Q: What does r²SCAN give for a Ca_La center in LaRh3Ga2 (P6/mmm) (1 in 6)?
A: The mean density of states in a window of roughly ±0.4 eV centred on EF is 0.481 states/eV per atom.

Task: estimate the GGA-PBEsol result for a S_B center in CrB-type niobium monoboride (1 in 14).
Answer: mean density of states in a window of roughly ±0.4 eV centred on EF 0.318 states/eV per atom

Q: What does SCAN give for NbSn2PtSe8 (P2/m) (remark: doubtful: it includes the strain energy of another functional's geometry)?
A: The enthalpy of formation is -0.46 eV atom⁻¹.

Task: estimate the DFT-LDA result for Zn3TeSe2 (I212121).
Answer: enthalpy of formation -0.41 eV atom⁻¹

Q: What does PET-OMAD-S (machine-learned potential) give for HfTi5Rh8In2 (P2/m)?
A: The average volume per atom is 15.2 Å³ per atom.

Q: What does r²SCAN give for a Br_S[0] center (3-fold site) in MgMnBi2S4Br2 (C2/m) (30-atom cell) (remark: not the ground state)?
A: The largest single-site spin moment (m_max) is 4.466 Bohr magnetons.

Q: What does PET-OMat-S (machine-learned potential) give for Ga2AlNP2 (I-4m2)?
A: The enthalpy of formation is -0.34 eV atom⁻¹.

Task: estimate the GGA-PBEsol result for a V_Se[0] center (next to 3 Sb) in a sheet of InSbSSe2 (35-atom cell) (remark: doubtful).
Answer: EA 4.61 eV

Q: What does r²SCAN give for a Sc_Ta center in Ti2TaRu4Al (R3m) (1 in 4)?
A: The mean density of states in a window of roughly ±0.4 eV centred on EF is 0.352 states/eV per atom.

Task: estimate the r2SCAN+SOC result for BaPt2As2 (100) (I4/mmm) (4.5 Å film) (remark: doubtful: it includes the strain energy of another functional's geometry).
Answer: surface formation energy 0.84 J/m2

Q: What does r²SCAN give for a V_Ir[0] center in HfIr3B4 (P-3) (48-atom cell)?
A: The average displacement of first-nearest-neighbor atoms away from the defect site is -0.191 Å and the largest displacement of a host atom is 0.930 Å.

Q: What does GGA-PBEsol give for a V_Ir[0] center (site 1 of 2) in CrIr2Rh (I-4m2) (32-atom cell, from the pure elements)?
A: The formation energy is 2.48 eV.

Q: What does r²SCAN give for W3SiGe5 (C2)?
A: The bulk modulus K is 195 GPa.

Q: What does r2SCAN+SOC give for YSc4Pd5 (P4/mmm)?
A: The mean density of states in a window of roughly ±0.2 eV centred on EF is 0.538 states/eV per atom.

Q: What does r²SCAN give for Sc3Co2Zn (101) (P4/mmm) (8.9 Å film) (remark: doubtful: it includes the strain energy of another functional's geometry)?
A: The surface formation energy is 2.05 J/m2.

Q: What does mBEEF give for Mg4Rh2IrAu (C2/m)?
A: The mean density of states in a window of roughly ±0.4 eV centred on EF is 0.352 states/eV per atom.

Q: What does DFT-LDA give for the (001) surface of Ag2CuIn4 (C2/m) (5.4 Å film)?
A: The mean density of states in a window of roughly ±0.2 eV centred on EF is 0.532 states/eV per atom.

Task: estimate the r²SCAN result for Na3VBr6 (100) (C2) (10.1 Å film).
Answer: net magnetization 0.20 μB/atom

Q: What does GGA-PBEsol give for NiPt7Sn8 (P-3m1) (remark: doubtful)?
A: The mean density of states in a window of roughly ±0.4 eV centred on EF is 0.354 states/eV per atom.

Q: What does GGA-PBEsol give for Ta7VCr2Rh2 (Cm)?
A: The polycrystalline longitudinal sound velocity is 4.877 km s⁻¹, the polycrystalline transverse sound velocity is 2.374 km s⁻¹ and the Debye temperature from elastic constants is 318.0 K.

Task: estimate the r²SCAN result for the (10-10) surface of MnCoGe (P63/mmc) (3.5 Å film).
Answer: net magnetization 1.77 μB/atom

Task: estimate the HISS result for Mg2RhNiSb2 (010) (Ibam) (12.4 Å film) (remark: doubtful: it includes the strain energy of another functional's geometry).
Answer: surface formation energy 0.68 J/m2

Task: estimate the r²SCAN result for a Mg_In center (site 1 of 3) in In3Ga3B2As8 (Pm) (1 in 6).
Answer: lattice parameter a 7.022 Å, unit cell dimension b 3.871 Å, unit cell dimension c 13.15 Å, average distance from the impurity site to the 4 nearest atoms 2.557 Å and relative variation of the volume per atom -0.808 %

Q: What does r²SCAN give for a Zn_Mg center in Ca2MgS3 (P-3m1) (1 in 4)?
A: The lattice parameter a is 3.906 Å, the unit cell dimension c is 9.560 Å, the average distance from the impurity site to the 6 nearest atoms is 2.645 Å and the relative variation of the volume per atom is -0.625 %.